Simulation summary

SiOCH model surface of methylated a-SiO2 (2.8 Si-CH3/nm², 1.4 OH/nm²), tetrakis(dimethylamido)titanium adsorbed, 1.45 nm² cell by r2SCAN+rVV10 (remark: one patch of a glass that a learned potential made; the slab may have a lower form) => d_min(N_molecule–H_surface) 1.63 Å, largest relative Ti–N bond length change (elongation) in the adsorbed molecule 4 %, net charge of the adsorbed molecule by Bader charge analysis 0.10 e
gas-phase reaction Ir(Me-amd)(C2H4)2 + NH3 → Ir(NH2)(C2H4)2 + HMe-amd, Me-amd: N,N'-dimethylacetamidinato by r2SCAN-D4//PBE0-D3(BJ) (remark: not checked against measurements) => ΔH_rxn at 298 K 133.5 kJ/mol
Si–Cl bond cleavage in SiCl2(OH)-Cl by HF2⁻ in aqueous solution, 3 further explicit waters, etchant at 1 mol/L, associative path by ωB97M-V/SMD//B3LYP-D4 (remark: this method missed its lab check) => ΔGRC relative to isolated reactants (T = 25 °C) 22.3 kJ/mol, Gibbs free energy of the first transition state (Si-F bond formation and H transfer) relative to the separated reactants at 25 °C 30.5 kJ/mol, relative Gibbs energy of the intermediate adduct (25 °C, separated reactants taken as zero) -25.0 kJ/mol, Gibbs free energy of TS2 (Si–Cl bond cleavage) relative to the separated reactants at 25 °C -15.2 kJ/mol, Gibbs free energy of the product complex relative to the separated reactants at 25 °C -76.5 kJ/mol
monoclinic (P21/c) Hf0.5Zr0.5O2 with Sn on 6.25% of the cation sites and uncompensated vacancies on 1.56% of the O sites, stress-free, one quasi-random Hf15Zr15Sn2O63 cell by HSE06 (remark: not checked against measurements) => mean static k value at fixed strain 18.8, one third of the trace of the optical dielectric tensor 4.48, lowest principal clamped static permittivity ε^S 15.8, ε2^S (static, ε1^S ≤ ε2^S ≤ ε3^S, principal values) 19.4, highest principal component of the static clamped-strain permittivity 21.2
InGaZnO4 (space group R3m) doped with 1.4×10²¹ cm⁻³ Si on 11.1% of the Zn sites, crystal with Ga and Zn in separate layers, periodic array of neutral dopants, at the undoped r2SCAN lattice, no spin-orbit coupling by r²SCAN (remark: the same calculation in HSE06 missed its lab check) => calculated doping-induced band gap change between the host-like band edges 0.022 eV
cyclo[CH(SiI2)CHCHCHCH] ring adsorbed on Si-terminated IrSi(011) (b < a < c setting) by r2SCAN+rVV10//rev-vdW-DF2 (remark: the same calculation in rev-vdW-DF2 missed its lab check; some starts fell apart, so it may be short-lived) => reaction energy of formation from gaseous HI, SiH4, CH4 and H2 1.40 eV
hydrogenated amorphous silicon carbide (SiC:H) with 42% H (modelled as Si40C44H60), one Xe atom, at one cell's bottleneck, centred 1.04 Å from the nearest atom of the undisturbed glass, closest contact Xe to H 2.36 Å by r2SCAN+rVV10 (remark: not checked against measurements; the glass is a bond-switching model; the top is approximate, as no saddle converged) => gas permeation barrier, taken as the maximum insertion energy along the easiest path through the glass with respect to the free gas 4.33 eV, diffusion activation energy ED (maximum along the most favourable pathway through the glass, measured from the most stable site) 3.67 eV, ZPVE contribution to the permeation energy barrier 0.02 eV
amorphous InGaZnO4, O atom (of a hydroxyl; neighbours Zn at 2.00 Å (which has 4 O), Zn at 2.15 Å (4 O), In at 2.18 Å (6 O); H at 0.979 Å; 0.98 Å from the defect) at interstitial H (charge +1; as a hydroxyl; nearest metals Zn at 2.5 Å, Zn at 2.5 Å, In at 2.6 Å, Zn at 2.7 Å and Ga at 3.1 Å) by LAK with a full core hole on r2SCAN geometries (remark: such values missed their lab check; a learned potential made the glass; includes a lasting rearrangement of the glass) => ΔE_onset (O K-edge XAS, relative to the same atom without the defect) 1.57 eV, centre-of-gravity shift of the O K-edge absorption spectrum with respect to the same atom in the defect-free cell 0.94 eV
bare α-Al2O3(0001), Cl atom (bonded to Al of the surface) of reacted BCl3 (split into BCl2 (on Al and O) and Cl (on Al)), coverage 0.73 per nm² by r2SCAN ΔSCF on r2SCAN+rVV10 geometries (remark: its lab check passed, but had no case like this; other products may be lower) => Cl 2p3/2 XPS peak position on a binding-energy scale zeroed at the adsorbate-free surface's vacuum level and calibrated with one measured line 203.28 eV
Ru(0001) with 8.9 O per nm² on its terrace, etch step *RuO3 + *O → RuO4(g) (the Ru is an adatom, and takes O from the terrace), 1.01 nm² cell by RPBE//r2SCAN+rVV10 (remark: not checked against measurements; a higher saddle may lie on the way; a lower path may exist) => activation energy Ea 1.11 eV, backward barrier from the adsorbed product state 0.07 eV, effective barrier including desorption, defined as the largest rise from any state to a later state 2.22 eV
amorphous In-Zn-O with In:Zn = 1:3, O atom (bonded to 3 Zn; 3.81 Å from the defect) at interstitial H (charge -1; as H on metal; nearest metals Zn at 1.7 Å, In at 1.9 Å, Zn at 2.6 Å, Zn at 2.8 Å and Zn at 3.2 Å) by r²SCAN (remark: such values missed their lab check; a learned potential made the glass; usually not the lowest form at this charge) => electric quadrupole coupling constant C_Q of the O-17 nucleus -2.57 MHz, η (EFG) 0.85
OsAl (Pm-3m), interstitial F (F_i) diffusion by r2SCAN+rVV10 on rescaled r2SCAN geometries (remark: not checked against measurements) => 3D migration energy barrier Em without zero-point correction 0.43 eV, Em for 3D diffusion (incl. r2SCAN ZPE) 0.42 eV
Si(100) 2×1 with both atoms of every dimer bearing one H, and Cl in place of 6.8 H per nm², 1.18 nm² cell by HSE06//r2SCAN+rVV10 (remark: r2SCAN+rVV10 missed its lab check on level shifts) => slab VBM vs. vacuum -6.52 eV, E_LUMO − E_vac of the slab -4.80 eV
Cl on O's site in amorphous In-Zn oxide (In:Zn = 1:2), at an O site originally bonded to Zn at 2.02 Å, Zn at 2.04 Å, In at 2.09 Å, In at 2.16 Å, Fermi level at the conduction band minimum, against ½Cl2 and ½O2 by HSE06 (remark: a learned potential made the glass; not checked against measurements; one site in one model) => defect formation energy, q = +1 1.43 eV, defect formation energy, q = -1 3.99 eV
ZrIn3 (I4/mmm), r2SCAN structure by r²SCAN => ballistic-limit conductance per cross-sectional area, current crossing the (001) plane 0.239 ×10¹⁵ S/m², ballistic-limit conductance per cross-sectional area, current crossing the (100) plane 0.375 ×10¹⁵ S/m², ballistic-limit conductance per cross-sectional area, current crossing the (110) plane 0.380 ×10¹⁵ S/m², ballistic-limit conductance per cross-sectional area, current crossing the (101) plane 0.371 ×10¹⁵ S/m², ballistic-limit conductance per cross-sectional area, current crossing the (111) plane 0.377 ×10¹⁵ S/m²
amorphous In-Ga-O with In:Ga = 1:2, O atom (bonded to 2 In and 2 Ga at 1.86 to 2.56 Å), defect-free, quenched sample 1 by r²SCAN (remark: such values missed their lab check; a learned potential made the glass) => electric quadrupole coupling constant C_Q of the O-17 nucleus 3.68 MHz, η (EFG) 0.63